Calculated properties

polar orthorhombic (Pca21) Hf0.5Zr0.5O2 with Be on 3.12% of the cation sites and compensating vacancies on 1.56% of the O sites, (111) film at -2% biaxial strain, one quasi-random Zr16Hf15BeO63 cell, uniform polarization reversal with the polar and spacer layers swapping roles / LDA (remark: the same calculation in r2SCAN+rVV10 missed its lab check; real films switch at far lower fields) / intrinsic Ec from the steepest slope of the path (forward): 10.2 MV/cm / intrinsic Ec from the steepest slope of the path (backward): 6.6 MV/cm
polar orthorhombic HfO₂ (space group Pca2_1) with 12.5% of the cations replaced by Y and 6.25% by W, zero stress, single Hf₂₆Y₄W₂O₆₄ SQS, homogeneous polarization switching via the tetragonal phase / LDA (remark: the same calculation in r2SCAN+rVV10 missed its lab check; probably an upper bound; real films switch at far lower fields) / intrinsic Ec from the steepest slope of the path (forward): 15.6 MV/cm / intrinsic Ec from the steepest slope of the path (backward): 13.0 MV/cm
wurtzite AlN with Ga on 8.33% of the cation sites and Y on 8.33% of the cation sites, stress-free, one quasi-random Al40Ga4Y4N48 cell, uniform polarization reversal through the layered hexagonal structure / r2SCAN+rVV10 (remark: this method missed its lab check; real films switch at far lower fields) / intrinsic Ec from the steepest slope of the path (forward): 31.0 MV/cm / intrinsic Ec from the steepest slope of the path (backward): 30.9 MV/cm
vacancy-compensated Sc-doped Pca2₁ HfO₂, Sc on 6.25% of cation sites and vacancies on 1.56% of O sites, (001) epitaxial film, biaxial strain of 0%, alloy modelled by one Hf₃₀Sc₂O₆₃ SQS, spatially uniform switching where the spacer layers turn polar and the polar layers turn into spacers / r2SCAN+rVV10 (remark: this method missed its lab check; real films switch at far lower fields) / intrinsic Ec from the steepest slope of the path (forward): 15.7 MV/cm / intrinsic Ec from the steepest slope of the path (backward): 13.6 MV/cm